Calculated properties

bixbyite indium(III) oxide, substitutional Mn impurity at the In site, C2-symmetric In site, charge +1, 3 unpaired electrons, no free-carrier scattering, 1e20 defects/cm³
functional: PBEsol (partly with r2SCAN force constants) + T-matrix and Boltzmann transport
remark: the same calculation in r2SCAN missed its lab check on dopants that give free carriers; the defect's scattering is probably a little low; leaves out scattering by the defect's spin or reorientation
LTC at 300 K with the defect modelled solely by changes in interatomic force constants: 12.0 W/(m·K)

bare TiN(100), ordered monolayer of the amine C10H6F17N (R-NH2 → RNH2*, R = 1H,1H,2H,2H-perfluorodecyl), 3.2 molecules per nm², 2 per cell
functional: BEEF-vdW on rev-vdW-DF2 geometries
remark: not checked against measurements
ΔE_rxn per molecule (vs uncoated surface + gas, negative if favourable): -1.51 eV
bare-surface work function Φ_0: 3.14 eV

h-boron nitride, antisite N on the B sublattice neighboring a substitutional Al impurity at the B site, at the measured lattice, charge -1, spin 1/2, about C1 symmetry, nucleus: Al with 3 N at 1.80 Å, part of the defect, 2.41 Å from the atom with the most spin
functional: PBEsol on HSE06 geometries
remark: this charge is never the stable one; a lower, rearranged state exists
aluminum-27 nuclear quadrupole coupling eQV_zz/h: 6.62 MHz
∫(ρ↑ − ρ↓) dV over the atom's Voronoi cell: 0.232 electrons

CH₄ on OH/H-terminated GaAs(110), one OH per top Ga and one H per top As, coverage 0.74 per nm², intact
functional: HSE06-D3//r2SCAN+rVV10
remark: not checked against measurements; the surface is metastable, as it has a lower form
E_ads (negative for stable adsorption): -0.16 eV

cubic molybdenum (Mo) [Im3̄m], C-F pair, with C interstitial and F substituting off-center for Mo,, 108-site supercell
functional: DFT-r2SCAN
pair separation r(C–F) for the most stable structure identified: 2.51 Å

Ti–N bond cleavage in Ti(OH)₃-NHTi(OH)₃ (a cluster model of the oxidized titanium nitride surface) by Cl⁻ in aqueous solution, 3 further explicit waters, etchant at 1 mol/L, a path on which the metal first binds the new group
functional: ωB97M-V/SMD//B3LYP-D4
remark: this method missed its lab check; the metal has fewer neighbors than in many solids, so may react far more easily than its film; the metal may hold too few waters; ωB97M-V's barriers on metals are below measured ones; forms with a further bridge, which can be much lower, were left out
Gibbs free energy of activation ΔG‡ at 25 °C for the greatest climb from the reactants or any previously reached minimum: 33.0 kJ/mol
base-10 logarithm of the per-bond Eyring rate in s⁻¹ at 25 °C and an etchant concentration of 1 mol L⁻¹: 7.0

HZO (HfZrO₄) [Pc], H interstitial neighboring a substitutional Y impurity at the Zr site, polar orthorhombic phase, Hf and Zr in alternate (001) planes, charge -1, spin 1/2, about C1 symmetry, nucleus: Zr with 7 O at 2.05 to 2.25 Å, 3.53 Å from the atom with the most spin
functional: PBEsol on HSE06 geometries
remark: this charge is never the stable one
∫(ρ↑ − ρ↓) dV over the atom's Voronoi cell: 0.029 electrons

aqueous [TaO(C₅H₇O₂)₂(OH)] complex, distorted octahedral, singlet, ligand bound by 4 carbonyl O; ligand, in any protonation state: acetylacetonate
functional: B3LYP-D4/C-PCM with no outer waters
O–H bond length for the most positively charged H: 0.970 Å
zero-point energy correction: 627.9 kJ/mol
coordination number of tantalum: 6

added Co atom in a-ZrSiO₄, charge -1, Fermi level at mid-gap, mean over cells' lowest sites
functional: HSE06 on r2SCAN geometries
remark: not checked against measurements; a learned potential made the glass; this method may prefer other sites
formation energy with μ_Co set to the energy of an isolated Co atom: 0.77 eV

amorphous Ga-Zn mixed oxide with a molar Ga-to-Zn ratio of 1:1, Zn atom (bonded to 4 O at 1.89 to 2.01 Å), defect-free, quenched sample 4
functional: DFT-r2SCAN
remark: such values missed their lab check; a learned potential made the glass
⁶⁷Zn C_Q: -18.1 MHz
asymmetry η_Q of the quadrupole coupling tensor: 0.41

hydroxylated (1̄11) surface of monoclinic HfO₂ (2.3 terminal OH/nm², 2.3 bridging OH/nm², 2.3 H₂O/nm²), Ta atom (in C8H24N4Ta; bonded to 4 N, and to 2 O of the surface) of the adsorbed product of the step O-H* + Ta(NMe2)5 → O-Ta(NMe2)4* + HNMe2, coverage 0.76 per nm²
functional: PBEsol ΔSCF on r2SCAN+rVV10 geometries
remark: not checked against measurements; the product may have lower forms; less sure for a transition metal in a compound
Ta 4f7/2 core-level binding-energy shift relative to Ta with 5 N neighbours in gaseous PDMAT: 0.75 eV

GaN(0001) with an Cl to top-Ga ratio of 3:4, one impact of a neutral 25 eV Ar atom, incident along the normal, aimed at a point 0.1 Å from the highest Ga atom, on a line that passes 1.78 Å from Cl 1.8 Å above the top and 1.85 Å from Cl 1.8 Å above the top, slab at 0 K, at the moment of the greatest force on the projectile
functional: r2SCAN molecular dynamics
remark: the total energy wasn't well conserved; one trajectory, not a mean
projectile kinetic energy: 5.69 eV

non-crystalline In–Ga–Zn oxide with [In]:[Ga]:[Zn] = 1:4:1, O atom (bonded to 1 In and 2 Ga; 2.26 Å from the defect) at an O vacancy with one H 3.1 Å away (charge -1; as H on metal; the missing O was bonded to 3 Ga; the metals nearest to the vacant site are Ga at 1.6 Å, Ga at 2.3 Å, Ga at 2.6 Å, Ga at 3.0 Å and Zn at 3.2 Å)
functional: DFT-r2SCAN
remark: such values missed their lab check; a learned potential made the glass; it may ionize in a larger cell; metals trap two of the electrons, and in HSE06 such forms are almost never as stable as charge +1; includes a lasting rearrangement of the glass
oxygen-17 quadrupolar coupling C_Q: 5.06 MHz
asymmetry η_Q of the quadrupole coupling tensor: 0.53

wurtzite ZnO [P63mc], Cu on Zn's site next to In on Zn's site, charge +1, spin 1/2, about C1 symmetry, nucleus: In with 4 O at 2.03 to 2.06 Å, part of the defect, 3.39 Å from the atom with the most spin
functional: DD-PBE0 on HSE06 geometries
¹¹⁵In nuclear quadrupole coupling constant: -69.3 MHz
∫(ρ↑ − ρ↓) dV over the atom's Voronoi cell: 0.000 electrons

amorphous SiO₂ with a surface OH density of 4.1 nm⁻², band of the rock of CH3 bonded to N (mixed with the rock of CH3 bonded to C; the higher in wavenumber of 2 such; 2 modes per cell) at the reacting site before the step (O)2Hf(NEtMe)2* + H2O → (O)2Hf(NEtMe)(OH)* + HNEtMe (earlier: Hf(NEtMe)4 binds at O-H and loses NEtMe as HNEtMe, then the grafted group loses NEtMe as HNEtMe to another O-H), 1.5 nm² cell
functional: r2SCAN+rVV10
remark: not checked against measurements; one small patch, and a learned potential made the glass
out-of-plane IR intensity per cell: 31 km/mol

initially bare Cu(100), after adsorbing 3.9 S per nm², removal of one surface atom as Cu(g), 1.01 nm² cell
functional: rev-vdW-DF2//r2SCAN+rVV10
remark: not checked against measurements; an upper bound
removal energy at the easiest site found, with any ligands taken from the surface: 4.28 eV

am-Ga₂O₃, Ga atom (bonded to 5 O; 3.97 Å from the defect) at an O vacancy holding two H (charge +2; as one H on metal and a hydroxyl; the missing O was bonded to 3 Ga; nearest metals Ga at 1.8 Å, Ga at 1.8 Å, Ga at 2.3 Å, Ga at 2.9 Å and Ga at 3.3 Å)
functional: DFT-r2SCAN
remark: not checked against measurements; a learned potential made the glass; without the cell's charged background, about 0.2 eV higher per unit of positive charge; with the core hole its sign may differ
Ga 1s BE shift (initial state only) vs. mean Ga BE of the defect-free film: 0.15 eV
initial-state Ga 1s core-level shift (CLS) from the same atom's binding energy in the pristine structure: 0.23 eV

SiBrI₃ adspecies on the Si termination of Mo₅Si₃(110)
functional: r2SCAN+rVV10//rev-vdW-DF2
remark: the same calculation in rev-vdW-DF2 missed its lab check on binding energies
free energy of adsorption with harmonic vibrational contributions at 200 °C and 10 Pa: -1.13 eV
free energy of adsorption with harmonic vibrational contributions at 300 °C and 10 Pa: -0.85 eV
free energy of adsorption with harmonic vibrational contributions at 400 °C and 10 Pa: -0.57 eV

Sn on the Al site at the (112)[11̄0] symmetric tilt grain boundary in θ-CuAl₂, substituting for Al 0.9 Å from the boundary plane, one solute atom per 0.83 nm²
functional: DFT-r2SCAN
remark: not checked against measurements
solute segregation energy, referenced to a substitutional site in bulk CuAl₂ (negative values favour segregation): 0.06 eV

aluminum nitride (AlN), substitutional Hf impurity at the Al site neighboring a substitutional Ca impurity at the Al site, charge -1, spin 1/2, about C1 symmetry, nucleus: Al with 4 N at 1.87 to 1.90 Å, 5.33 Å from the atom with the most spin
functional: PBEsol on HSE06 geometries
remark: the isotropic part lacks core polarization
isotropic hyperfine parameter a for ²⁷Al: 37.6 MHz
axial part b of the aluminum-27 hyperfine interaction (A∥ = A_iso + 2b): 1.03 MHz

Rh(CH₂CHCH₂)₃ + H → Rh(CH₂CHCH₂)₂ + CH₃CHCH₂ reaction with all species adsorbed on Rh(100)
functional: harmonic transition-state theory on optB88-vdW//rev-vdW-DF2
remark: the same calculation in rev-vdW-DF2 missed its lab check on barriers; the saddle is only one stage's, and another may be higher; the barrier may be far too high, as the path may not begin at the reactant's lowest pose; the path may not begin at the reactant's pose; DFT didn't follow the whole path; the saddle is mainly another motion than the bond's breaking
log10 of the reverse rate coefficient in s⁻¹ per surface site at 300 °C, for unit coverages of the reacting species: -0.4

gaseous Zr(NMe2)3, name: tris(dimethylamido)zirconium
functional: G0W0@ωB97X-D3(BJ)//ωB97X-D3(BJ)
remark: not checked against measurements
ionisation energy of occupied level 7, counted from the highest, degenerate levels grouped: 13.7 eV
ionisation energy of occupied level 8, counted from the highest, degenerate levels grouped: 14.9 eV
ionisation energy of occupied level 9, counted from the highest, degenerate levels grouped: 15.2 eV
ionisation energy of occupied level 10, counted from the highest, degenerate levels grouped: 15.3 eV
ionisation energy of occupied level 11, counted from the highest, degenerate levels grouped: 16.0 eV
ionisation energy of occupied level 12, counted from the highest, degenerate levels grouped: 19.7 eV

HCl adsorbed on clean Ge(100)-p(2×2) with tilted dimers, 0.8 molecules nm⁻², 1.28 nm² cell
functional: r2SCAN+rVV10
remark: this method missed its lab check on level shifts
surface-modification-induced change in vacuum level relative to the electrostatic potential at the slab center: 0.25 eV

bare RuO2(110), recoil ejection of O from the surface, kick along the outward normal to the O atom, which has 2 O-Ru bonds to the surface and is outermost, 1.18 nm² cell at 0 K, one trajectory after a recoil of 6.021 eV
functional: r2SCAN molecular dynamics
O rise (t = 6.6 fs): 0.53 Å
O rise (t = 14.87 fs): 1.06 Å
O rise (t = 26.24 fs): 1.58 Å
O rise (t = 39.36 fs): 2.02 Å
O rise (t = 60.36 fs): 2.55 Å